DD-PBE0 run on interstitial molecular H2 in amorphous indium gallium oxide (In:Ga = 1:5), mean of sites neighboring voids, ε_F at the CBM, chemical potential set by H2 gas (remark: a learned potential made the glass; not checked against measurements) finished: formation energy of the 0 charge state without dissociation of H2 = 0.25 eV
r²SCAN+rVV10//rev-vdW-DF2 run on c-BBB/Mo(321) (remark: the same calculation in rev-vdW-DF2 missed its lab check) finished: formation energy referenced to gas-phase BH3 and H2 = -4.73 eV
DD-PBE0 run on F_O defect in a-In-Ga-Zn-O with a cation ratio of In:Ga:Zn = 2:3:1, at an O site with original Ga–O bonds of 1.95 and 2.12 Å and In–O bonds of 2.13 and 2.30 Å, E_F at the CBM, referenced to ½F2 and ½O2 (remark: a learned potential made the glass; not checked against measurements; one site in one model) finished: E_f (q = +1) = -0.26 eV, E_f (q = -1) = -0.12 eV
RPBE//rev-vdW-DF2 run on CH3NCH on Al/Rh-terminated RhAl(110) (remark: the same calculation in rev-vdW-DF2 missed its lab check) finished: ΔE_form with CH4, NH3 and H2 gases as the energy reference = 3.02 eV
r²SCAN+rVV10//rev-vdW-DF2 run on cyclo[CCCH2CH2CH(O)CH] adsorbed on Ru(0001) (remark: the same calculation in rev-vdW-DF2 missed its lab check) finished: ΔE_form with H2O, CH4 and H2 gases as the energy reference = 5.95 eV
rev-vdW-DF2 run on TaCp(CO) adsorbed on Si-terminated TaSi2(10-12) (remark: this method missed its lab check; the surface itself rearranges) finished: ΔE_f [Ta(s), CH4(g), H2O(g), H2(g) reference] = 5.01 eV
RPBE//rev-vdW-DF2 run on CH2CHCH2/Ir(211) (remark: the same calculation in rev-vdW-DF2 missed its lab check) finished: formation energy referenced to gas-phase CH4 and H2 = 1.87 eV
rev-vdW-DF2 run on IrH(PF3)3 adsorbed on Al/Ir-terminated IrAl(110) (remark: this method missed its lab check) finished: ΔE_f [Ir(s), HF(g), PH3(g), H2(g) reference] = -8.06 eV